Calculated properties

Crystal  Space group  Case  Method  Computed bandgap [eV]  observed
Bi3SbSeTe5  Cm  -  HSE06@PBE  0.88  -
rock salt SeSn  -  (110) slab, slab thickness = 6.3 Å  r²SCAN  0.00  bulk SeSn (orthorhombic distorted rock salt): band gap 0.9 eV (300 K, indirect)
Cd2MgTe5Zn2  Imm2, #44  (010) slab, slab thickness = 4.5 Å  GGA-PBEsol  2.07  -
ordered Hg0.5Zn0.5Te  P3m1, #156  -  PBE0  1.42  -
AlInO3  R3c, #161  -  GW (G₀W₀@PBE)  4.11  -
CsCl-type CsH  Pm-3m, #221  (110) slab, slab thickness = 5.4 Å  GGA-PBEsol  2.18  CsH (Fm-3m): band gap 4.4 eV (at zero pressure)
HfS4Sn  Imma, #74  (110) slab, slab thickness = 5.1 Å  HSE06@PBE  2.13  -
4H-CSi  -  -  PBEsol+D3(BJ)  2.17  band gap 3.3 eV (4H)
Bi2SeTe2  R3m, #160  freestanding sheet, layer number N = 1  RPBE+D3  1.10  bulk Bi2SeTe2 (R-3m): band gap 0.3 eV
rhombohedral LaOF  R-3m  (0001) surface, 6.7 Å film  HSE06@PBE  5.80  -
BaNCSCl  P21/m  (010) surface, 9.3 Å film  GGA-PBE  4.04  -
AsNi  -  (10-10) thin film, about 9 Å thick, with bismuth in place of the outermost arsenic  r2SCAN+rVV10  0.00  -